Computed values

compound	functional	remark	enthalpy of reaction at 298 K [eV]
the reaction Ru(C2H5)Cp(CO)2(g) + 7 HCOOH(g) → Ru(s) + 16 CO(g) + 12 H2(g)	ωB97M-V with measured sublimation enthalpies	this method missed its lab check	11.67